Within HSE06 on r2SCAN geometries, a Ga atom (bonded to 4 O; 3.60 Å from the defect) at an O vacancy (charge +2; the missing O was bonded to 2 In and 2 Zn; nearest metals In at 2.0 Å, Zn at 2.5 Å, In at 2.6 Å, Zn at 3.1 Å and Zn at 3.3 Å) in amorphous InGaZnO4 of low density (5.53 g/cm³) (remark: such values missed their lab check; a learned potential made the glass; includes a lasting rearrangement of the glass) is found to have a quadrupole coupling C_Q of ⁷¹Ga of 18.6 MHz.